Calculated properties

We ran DFT (PBE) on W2AlN3 [Immm] (at 16 GPa) and found that its mean atomic volume is 9.1 Å³/atom. When Be2HgSeTe2 [I-4m2] is calculated with PET-OMAD-S (machine-learned potential), the mean atomic volume is 23.9 Å³/atom.